Calculated properties

| crystal | case | functional | shortest C-Mo bond length between adsorbate and surface [Å] |
|---|---|---|---|
| CF3COOH adsorbed on bare Mo(110) | coverage 0.89 per nm², intact | rev-vdW-DF2 | 2.22 |